{"compound": "CuHg2InSe4", "space_group": "Cm", "method": "r2SCAN meta-GGA", "Voigt–Reuss–Hill shear modulus [GPa]": 17.09, "Young's modulus E in the Hill approximation [GPa]": 46.19, "polycrystalline Poisson's ratio ν (Hill average)": 0.351, "longitudinal wave velocity of the polycrystalline aggregate [km s⁻¹]": 3.286, "polycrystalline shear wave velocity [km s⁻¹]": 1.574, "θD from the mean sound velocity [K]": 175.8}
{"compound": "AgMg2GaS4", "space_group": "I-42m", "method": "PET-OMat-S (machine-learned potential)", "Voigt–Reuss–Hill shear modulus [GPa]": 18.75, "Young's modulus E in the Hill approximation [GPa]": 50.66, "single-crystal elastic constant C11 [GPa]": 73.33, "single-crystal elastic constant C12 [GPa]": 49.16, "single-crystal elastic constant C13 [GPa]": 49.44, "single-crystal elastic constant C33 [GPa]": 68.31}
{"compound": "Ag2InAlO4", "space_group": "P-3m1", "method": "DFT (PBEsol)", "Voigt–Reuss–Hill shear modulus [GPa]": 39.76, "Young's modulus E in the Hill approximation [GPa]": 109.1, "single-crystal elastic constant C11 [GPa]": 202.4, "single-crystal elastic constant C12 [GPa]": 85.49, "single-crystal elastic constant C13 [GPa]": 88.81}
{"compound": "Cs2MgPbS4", "space_group": "I-42m", "method": "PET-OMAD-S (machine-learned potential)", "Voigt–Reuss–Hill shear modulus [GPa]": 12.30, "Young's modulus E in the Hill approximation [GPa]": 30.92, "single-crystal elastic constant C11 [GPa]": 40.23, "single-crystal elastic constant C12 [GPa]": 7.14, "single-crystal elastic constant C13 [GPa]": 5.79, "single-crystal elastic constant C33 [GPa]": 81.52}
{"compound": "B4PAsSb2", "space_group": "Pmm2", "method": "DFT (PBEsol)", "Voigt–Reuss–Hill shear modulus [GPa]": 105.5, "Young's modulus E in the Hill approximation [GPa]": 247.5, "polycrystalline Poisson's ratio ν (Hill average)": 0.173, "empirical-model Hv [GPa]": 15.93, "longitudinal wave velocity of the polycrystalline aggregate [km s⁻¹]": 7.035, "polycrystalline shear wave velocity [km s⁻¹]": 4.425}
{"compound": "Zn6S3Se2Te", "space_group": "R3m", "method": "Stillinger-Weber (force field)", "Voigt–Reuss–Hill shear modulus [GPa]": 34.66, "Young's modulus E in the Hill approximation [GPa]": 92.36, "single-crystal elastic constant C11 [GPa]": 155.4, "single-crystal elastic constant C12 [GPa]": 77.05, "single-crystal elastic constant C13 [GPa]": 60.43, "single-crystal elastic constant C33 [GPa]": 127.6}
{"compound": "LaInGe", "space_group": "P3m1", "method": "DFT (PBEsol)", "Voigt–Reuss–Hill shear modulus [GPa]": 35.11, "Young's modulus E in the Hill approximation [GPa]": 87.84, "single-crystal elastic constant C11 [GPa]": 125.9, "single-crystal elastic constant C12 [GPa]": 40.26, "single-crystal elastic constant C13 [GPa]": 44.88, "single-crystal elastic constant C33 [GPa]": 57.41}
{"compound": "zinc metasilicate (ZnSiO3)", "space_group": "Amm2", "method": "rigid-ion Morse (force field)", "Voigt–Reuss–Hill shear modulus [GPa]": 55.49, "Young's modulus E in the Hill approximation [GPa]": 143.6, "polycrystalline Poisson's ratio ν (Hill average)": 0.294, "longitudinal wave velocity of the polycrystalline aggregate [km s⁻¹]": 7.155, "polycrystalline shear wave velocity [km s⁻¹]": 3.867, "θD from the mean sound velocity [K]": 551.3}
{"compound": "CuAgMnSnSe4", "space_group": "I-4", "method": "PET-OMat-S (machine-learned potential)", "Voigt–Reuss–Hill shear modulus [GPa]": 15.72, "Young's modulus E in the Hill approximation [GPa]": 42.68, "single-crystal elastic constant C11 [GPa]": 62.60, "single-crystal elastic constant C12 [GPa]": 46.15, "single-crystal elastic constant C13 [GPa]": 42.36, "single-crystal elastic constant C33 [GPa]": 61.79}
{"compound": "ZrNbV4", "space_group": "F-43m", "method": "PET-OMat-S (machine-learned potential)", "Voigt–Reuss–Hill shear modulus [GPa]": 11.44, "Young's modulus E in the Hill approximation [GPa]": 33.41, "single-crystal elastic constant C11 [GPa]": 154.5, "single-crystal elastic constant C12 [GPa]": 134.4, "single-crystal elastic constant C44 [GPa]": 12.49, "polycrystalline Poisson's ratio ν (Hill average)": 0.461}
{"compound": "RbBaSb", "space_group": "P4/nmm", "method": "PET-OMat-S+D3(BJ) (machine-learned potential)", "Voigt–Reuss–Hill shear modulus [GPa]": 6.62, "Young's modulus E in the Hill approximation [GPa]": 17.45, "single-crystal elastic constant C11 [GPa]": 24.64, "single-crystal elastic constant C12 [GPa]": 14.98, "single-crystal elastic constant C13 [GPa]": 9.00, "single-crystal elastic constant C33 [GPa]": 28.52}
{"compound": "Ru3CuSi2", "space_group": "P4/mmm", "method": "PET-MAD-S 1.6 (machine-learned potential)", "Voigt–Reuss–Hill shear modulus [GPa]": 106.1, "Young's modulus E in the Hill approximation [GPa]": 274.0, "single-crystal elastic constant C11 [GPa]": 367.0, "single-crystal elastic constant C12 [GPa]": 160.5, "single-crystal elastic constant C13 [GPa]": 154.8, "single-crystal elastic constant C33 [GPa]": 303.4}
{"compound": "RbK3Cu4O4", "space_group": "Imm2", "method": "DFT (PBEsol)", "Voigt–Reuss–Hill shear modulus [GPa]": 7.44, "Young's modulus E in the Hill approximation [GPa]": 20.50, "frequency of the highest optical mode at Γ in the computed cell [cm⁻¹]": 624.7, "ΔH_mix relative to KCuO (Cmcm) and RbCuO (Cmcm) [meV per atom]": 3.991, "polycrystalline Poisson's ratio ν (Hill average)": 0.377, "longitudinal wave velocity of the polycrystalline aggregate [km s⁻¹]": 3.367}
{"compound": "LiScPtSn", "space_group": "F-43m", "method": "MACE-MPA-0 (machine-learned potential)", "Voigt–Reuss–Hill shear modulus [GPa]": 46.74, "Young's modulus E in the Hill approximation [GPa]": 123.1, "single-crystal elastic constant C11 [GPa]": 140.9, "single-crystal elastic constant C12 [GPa]": 97.26, "single-crystal elastic constant C44 [GPa]": 77.40, "polycrystalline Poisson's ratio ν (Hill average)": 0.317}
{"compound": "In4GaAl3As8", "space_group": "P-4m2", "method": "PET-OMat-S (machine-learned potential)", "Voigt–Reuss–Hill shear modulus [GPa]": 30.74, "Young's modulus E in the Hill approximation [GPa]": 77.85, "single-crystal elastic constant C11 [GPa]": 104.0, "single-crystal elastic constant C12 [GPa]": 21.76, "single-crystal elastic constant C13 [GPa]": 41.56, "single-crystal elastic constant C33 [GPa]": 82.06}
{"compound": "In3GaAs3Sb", "space_group": "R3m", "method": "DFT (PBEsol)", "Voigt–Reuss–Hill shear modulus [GPa]": 27.19, "Young's modulus E in the Hill approximation [GPa]": 69.93, "single-crystal elastic constant C11 [GPa]": 96.21, "single-crystal elastic constant C12 [GPa]": 37.02, "single-crystal elastic constant C13 [GPa]": 30.13, "single-crystal elastic constant C33 [GPa]": 103.1}
{"compound": "WTeCl4", "space_group": "P-1", "method": "rVV10", "Voigt–Reuss–Hill shear modulus [GPa]": 6.12, "Young's modulus E in the Hill approximation [GPa]": 16.04, "polycrystalline Poisson's ratio ν (Hill average)": 0.311}
{"compound": "SrLaAgS3", "space_group": "C2/m", "method": "DFT (PBEsol)", "Voigt–Reuss–Hill shear modulus [GPa]": 26.85, "Young's modulus E in the Hill approximation [GPa]": 69.57, "frequency of the highest optical mode at Γ in the computed cell [cm⁻¹]": 296.9, "polycrystalline Poisson's ratio ν (Hill average)": 0.296, "longitudinal wave velocity of the polycrystalline aggregate [km s⁻¹]": 4.325, "polycrystalline shear wave velocity [km s⁻¹]": 2.330}
{"compound": "ZrNbTiN3", "space_group": "P-3m1", "method": "SevenNet-l3i5 (machine-learned potential)", "Voigt–Reuss–Hill shear modulus [GPa]": 128.0, "Young's modulus E in the Hill approximation [GPa]": 331.5, "single-crystal elastic constant C11 [GPa]": 471.8, "single-crystal elastic constant C12 [GPa]": 183.7, "single-crystal elastic constant C13 [GPa]": 165.6, "single-crystal elastic constant C33 [GPa]": 456.6}
{"compound": "SrCaMo2O8", "space_group": "I-4", "method": "DFT (PBEsol)", "Voigt–Reuss–Hill shear modulus [GPa]": 34.51, "Young's modulus E in the Hill approximation [GPa]": 89.90, "frequency of the highest optical mode at Γ in the computed cell [cm⁻¹]": 886.5, "ΔH_mix relative to SrMoO4 (I41/a) and CaMoO4 (I41/a) [meV per atom]": 7.241, "polycrystalline Poisson's ratio ν (Hill average)": 0.302, "longitudinal wave velocity of the polycrystalline aggregate [km s⁻¹]": 5.167}
{"compound": "KMgRhCl6", "space_group": "P312", "method": "DFT (PBEsol)", "Voigt–Reuss–Hill shear modulus [GPa]": 9.41, "Young's modulus E in the Hill approximation [GPa]": 24.42, "single-crystal elastic constant C11 [GPa]": 44.64, "single-crystal elastic constant C12 [GPa]": 17.83, "single-crystal elastic constant C13 [GPa]": 12.50}
{"compound": "Pt2CdCu", "space_group": "P4mm", "method": "PET-OMAD-S (machine-learned potential)", "Voigt–Reuss–Hill shear modulus [GPa]": 55.51, "Young's modulus E in the Hill approximation [GPa]": 150.0, "single-crystal elastic constant C11 [GPa]": 254.0, "single-crystal elastic constant C12 [GPa]": 112.0, "single-crystal elastic constant C13 [GPa]": 146.9, "single-crystal elastic constant C33 [GPa]": 199.1}
{"compound": "Ag2ZnSnTe4", "space_group": "I-42m", "method": "PET-OMat-S (machine-learned potential)", "Voigt–Reuss–Hill shear modulus [GPa]": 13.80, "Young's modulus E in the Hill approximation [GPa]": 36.88, "single-crystal elastic constant C11 [GPa]": 47.70, "single-crystal elastic constant C12 [GPa]": 32.34, "single-crystal elastic constant C13 [GPa]": 31.68, "single-crystal elastic constant C33 [GPa]": 50.92}
{"compound": "RbAsCl3F", "space_group": "P1", "method": "DFT (PBEsol)", "Voigt–Reuss–Hill shear modulus [GPa]": 2.27, "Young's modulus E in the Hill approximation [GPa]": 6.29, "polycrystalline Poisson's ratio ν (Hill average)": 0.384, "longitudinal wave velocity of the polycrystalline aggregate [km s⁻¹]": 2.121, "polycrystalline shear wave velocity [km s⁻¹]": 0.921}
{"compound": "KFeO6Cl", "space_group": "P312", "method": "DFT (PBEsol)", "Voigt–Reuss–Hill shear modulus [GPa]": 34.52, "Young's modulus E in the Hill approximation [GPa]": 88.68, "single-crystal elastic constant C11 [GPa]": 212.2, "single-crystal elastic constant C12 [GPa]": 87.50, "single-crystal elastic constant C13 [GPa]": 19.25, "single-crystal elastic constant C33 [GPa]": 67.71}
{"compound": "Ti6Sc2O", "space_group": "P-3m1", "method": "MACE-MPA-0 (machine-learned potential)", "Voigt–Reuss–Hill shear modulus [GPa]": 41.28, "Young's modulus E in the Hill approximation [GPa]": 109.8, "single-crystal elastic constant C11 [GPa]": 156.9, "single-crystal elastic constant C12 [GPa]": 99.51, "single-crystal elastic constant C13 [GPa]": 67.78, "single-crystal elastic constant C33 [GPa]": 182.6}
{"compound": "ZnHfN2", "space_group": "I-42d", "method": "DFT (PBEsol)", "Voigt–Reuss–Hill shear modulus [GPa]": 47.17, "Young's modulus E in the Hill approximation [GPa]": 128.4, "total energy with respect to the P3m1 structure [meV per atom]": 121.8, "polycrystalline Poisson's ratio ν (Hill average)": 0.361, "longitudinal wave velocity of the polycrystalline aggregate [km s⁻¹]": 5.059}
{"compound": "Tl2SnTe", "space_group": "I-42d", "method": "SevenNet-0 (machine-learned potential)", "Voigt–Reuss–Hill shear modulus [GPa]": 4.22, "Young's modulus E in the Hill approximation [GPa]": 12.14, "single-crystal elastic constant C11 [GPa]": 39.10, "single-crystal elastic constant C12 [GPa]": 31.90, "single-crystal elastic constant C13 [GPa]": 31.11, "single-crystal elastic constant C33 [GPa]": 37.41}
{"compound": "CaPtWO6", "space_group": "P312", "method": "PET-OMat-S (machine-learned potential)", "Voigt–Reuss–Hill shear modulus [GPa]": 43.07, "Young's modulus E in the Hill approximation [GPa]": 112.6, "single-crystal elastic constant C11 [GPa]": 193.8, "single-crystal elastic constant C12 [GPa]": 90.36, "single-crystal elastic constant C13 [GPa]": 66.17, "single-crystal elastic constant C33 [GPa]": 102.2}
{"compound": "La3O4Br", "space_group": "P4/mmm", "method": "PET-MAD-S 1.6 (machine-learned potential)", "Voigt–Reuss–Hill shear modulus [GPa]": 21.31, "Young's modulus E in the Hill approximation [GPa]": 57.22, "single-crystal elastic constant C11 [GPa]": 135.3, "single-crystal elastic constant C12 [GPa]": 56.74, "single-crystal elastic constant C13 [GPa]": 28.02, "single-crystal elastic constant C33 [GPa]": 79.64}
{"compound": "Ti2Au", "space_group": "I4/mmm", "method": "EAM (force field)", "remark": "doubtful: it relaxed to a cell whose proportions differ from the given one's by over 8%", "Voigt–Reuss–Hill shear modulus [GPa]": 26.93, "Young's modulus E in the Hill approximation [GPa]": 74.68, "single-crystal elastic constant C11 [GPa]": 161.8, "single-crystal elastic constant C12 [GPa]": 65.56, "single-crystal elastic constant C13 [GPa]": 100.6, "single-crystal elastic constant C33 [GPa]": 130.0}
{"compound": "Mo5CuAl2", "space_group": "P-4m2", "method": "EAM (force field)", "Voigt–Reuss–Hill shear modulus [GPa]": 78.45, "Young's modulus E in the Hill approximation [GPa]": 206.1, "single-crystal elastic constant C11 [GPa]": 323.4, "single-crystal elastic constant C12 [GPa]": 112.0, "single-crystal elastic constant C13 [GPa]": 113.6, "single-crystal elastic constant C33 [GPa]": 333.3}